DFT results

1. Ca3Mg3Zn2 (space group P-62m): r²SCAN reflectivity at 450 nm 72 %, reflectivity at 550 nm 77 %, reflectivity at 633 nm 80 %, reflectivity at 650 nm 80 %
2. Y2MgAl2 intermetallic (space group P4/mbm, No. 127): r²SCAN reflectivity at 450 nm 53 %, reflectivity at 550 nm 52 %, reflectivity at 633 nm 52 %, reflectivity at 650 nm 51 %
3. Sc3Rh2PdSn3 intermetallic (space group P-62m, No. 189): r²SCAN reflectivity at 450 nm 46 %, reflectivity at 550 nm 48 %, reflectivity at 633 nm 52 %, reflectivity at 650 nm 52 %
4. CaCo2Ga2B (calcium cobalt gallium boride) (space group P4/mmm, No. 123): r²SCAN reflectivity at 450 nm 39 %, reflectivity at 550 nm 36 %, reflectivity at 633 nm 42 %, reflectivity at 650 nm 43 %